Task: estimate the r2SCAN ΔSCF on r2SCAN+rVV10 geometries result for a surface Ga atom (bonded to 4 O, and to Cl of the adsorbate; 2.1 Å below the adsorbate-free surface's top heavy atom) beside intact adsorbed ZrCl4 on bare amorphous InGaZnO4 substrate (surface concentration Γ = 0.86 nm⁻²) (remark: its lab check passed, but had no case like this; one small patch, and a learned potential made the glass).
Answer: core-level Ga 2p3/2 binding-energy shift (relative to the substrate's own line) 0.55 eV, initial-state part of the Ga 2p3/2 shift (relative to the substrate's own line) 0.39 eV and final-state (screening) part of the Ga 2p3/2 shift (relative to the substrate's own line) 0.16 eV

Q: What does r2SCAN+rVV10 give for wurtzite ZnO with Mg on 33.3% of the cation sites ((0001) film at +1% biaxial strain, one quasi-random Zn32Mg16O48 cell) (remark: not checked against measurements)?
A: The electromechanical coupling kt² is 17.0 %.

Q: What does r2SCAN ΔSCF give for a Zn atom (neighbours O at 2.00, 2.02 and 2.03 Å; H at 1.64 Å; nearest metal Zn at 3.08 Å; 1.64 Å from the defect) at interstitial H (charge -1; as H on metal; nearest metals Zn at 1.6 Å, Zn at 1.8 Å, In at 2.9 Å, Zn at 3.0 Å and In at 3.3 Å) in a-InGaZnO (In:Ga:Zn = 1:1:4) (remark: not checked against measurements; a learned potential made the glass; usually not the lowest form at this charge; without the cell's charged background, about 0.2 eV higher per unit of positive charge)?
A: The core-level Zn 2p binding-energy shift (relative to its element's mean in the defect-free film) is 0.32 eV.

Q: What does r2SCAN + Boltzmann transport give for L12 TiRh3 (remark: this method missed its lab check)?
A: The phonon-limited resistivity at 295 K is 11.9 μΩ cm, the phonon-limited resistivity at 373 K is 15.4 μΩ cm and the phonon-limited resistivity at 673 K is 28.5 μΩ cm.